When ordered Cs₀.₅Li₀.₅O₄Br₀.₅Cl₀.₅ (No. 160) is calculated with MACE-MPA-0+D3(BJ) (machine-learned potential), the bulk modulus is 16 GPa.

When Zn₅MgO₆ (No. 21) (+1.6% biaxial strain in the (010) plane, other dimensions held) is calculated with vdW-DF-cx, the hole mass (harmonic mean over directions) is 0.620 m_e.

We ran r2SCAN+D3(BJ) on C₈H₂₀AuF₆N₄P (No. 12) (at 4 GPa) (remark: doubtful) and found that its hole mass (harmonic mean over directions) is 2.505 m_e.

We ran DFT-r2SCAN on Zr₄Mg₅ (No. 139) (-1% biaxial strain in the (110) plane) and found that its lattice constant a is 9.815 Å, its lattice constant c is 4.212 Å, its density is 3.982 g/cm³, its mean distance to the nearest neighbour is 3.073 Å, its shortest distance from Zr to its first shell of neighbours is 3.057 Å and its longest distance from Zr to its first shell of neighbours is 3.328 Å.